Simulation summary

crystal & space group & case & functional & surface energy [J/m²] \\
\hline
LiSrVF$_{6}$ & P-31c & (10-10) surface plane & DFT (r2SCAN) & 0.47 \\